the Lu-Y-Pt-Sn compound Lu3Y2Pt2Sn (I-42m, No. 121) was studied in DFT (r2SCAN), where its magnetization M equals 0.04 μ_B/atom. NdNiSi2 (neodymium nickel silicide) (Cmcm, No. 63) was studied in DFT (r2SCAN) (remark: 4f moments left out), where its magnetization M equals 0.00 μ_B/atom. Within DFT (r2SCAN), the Th-Ni compound ThNi (Pnma, No. 62) is found to have a magnetization M of 0.06 μ_B/atom. Within DFT (r2SCAN), NbSBr (R3m, No. 160) is found to have a magnetization M of 0.00 μ_B/atom. PbF2 (Fm-3m) was studied in DFT (r2SCAN), where its magnetization M equals 0.00 μ_B/atom. samarium(III) oxide (P-3m1, No. 164) was studied in DFT (r2SCAN) (remark: 4f moments left out), where its magnetization M equals 0.00 μ_B/atom. TiNb4Ge3 (titanium niobium germanide) (I4/mcm, No. 140) was studied in DFT (r2SCAN), where its magnetization M equals 0.00 μ_B/atom. Ca3AlP3 (calcium aluminum phosphide) (Pnma, No. 62) was studied in r2SCAN+rVV10, where its magnetization M equals 0.00 μ_B/atom. AcInGe (actinium indium germanide) (P3m1, No. 156) was studied in DFT (r2SCAN), where its magnetization M equals 0.00 μ_B/atom. Within rev-vdW-DF2, 1T-zirconium(IV) sulfide is found to have a magnetization M of 0.00 μ_B/atom. Within r2SCAN+rVV10, TlSn2As2 (thallium tin arsenide) (R-3m, No. 166) is found to have a magnetization M of 0.00 μ_B/atom. YCuC (P42/mmc) was studied in DFT (r2SCAN), where its magnetization M equals 0.00 μ_B/atom. HfPoSe (Pnma, No. 62) was studied in DFT (r2SCAN), where its magnetization M equals 0.00 μ_B/atom. NaLiSe (sodium lithium selenide) (P6_3/mmc, No. 194) was studied in DFT (PBE), where its magnetization M equals 0.00 μ_B/atom. Within DFT (PBE), scheelite calcium tungsten oxide is found to have a magnetization M of 0.00 μ_B/atom. Within r2SCAN+rVV10, CsNiRu2Sb3 (Immm) is found to have a magnetization M of 0.00 μ_B/atom. BaIn2As2 (barium indium arsenide) (P6_3/mmc, No. 194) was studied in r2SCAN+rVV10, where its magnetization M equals 0.00 μ_B/atom. Within DFT (r2SCAN), the K-Cu-Sn compound KCu4Sn2 (R-3m, No. 166) is found to have a magnetization M of 0.00 μ_B/atom. Within DFT (r2SCAN), ErNiBi2 (P4/nmm) (remark: 4f moments left out) is found to have a magnetization M of 0.00 μ_B/atom. Ag2PdCl4 (Cmce) was studied in r2SCAN+rVV10, where its magnetization M equals 0.00 μ_B/atom. ordered BSe0.5S0.5 (P-3m1, No. 164) was studied in r2SCAN+D4, where its magnetization M equals 0.00 μ_B/atom. Within DFT (r2SCAN), NiPdGe2 (nickel palladium germanide) (Pmn2_1, No. 31) is found to have a magnetization M of 0.00 μ_B/atom. ThZrTe6 (Pm) was studied in r2SCAN+rVV10, where its magnetization M equals 0.00 μ_B/atom. Within DFT (r2SCAN), Ag2PtF6 (P-3) is found to have a magnetization M of 0.00 μ_B/atom. Within DFT (r2SCAN), Sc3IrGa3Si2 (scandium iridium gallium silicide) (P-62m, No. 189) is found to have a magnetization M of 0.00 μ_B/atom. Within r2SCAN+rVV10, L12 ThRh3 is found to have a magnetization M of 0.00 μ_B/atom. Within HSE06+D3, BeGa2Se4 (beryllium gallium selenide) (P-42m, No. 111) is found to have a magnetization M of 0.00 μ_B/atom. Rb2Sn2O3 (C2/m) was studied in DFT (r2SCAN), where its magnetization M equals 0.00 μ_B/atom. Within DFT (r2SCAN), Heusler Ni2TiGa (Fm-3m, No. 225) is found to have a magnetization M of 0.00 μ_B/atom. Within DFT (r2SCAN), CuGaCl4 (copper gallium chloride) (C222_1, No. 20) is found to have a magnetization M of 0.00 μ_B/atom. Within DFT (r2SCAN), CaPaGe3 (calcium protactinium germanide) (Immm, No. 71) is found to have a magnetization M of 0.00 μ_B/atom. Within r2SCAN+D4, ordered Ga0.25Al0.75Sb (I-42m, No. 121) is found to have a magnetization M of 0.00 μ_B/atom.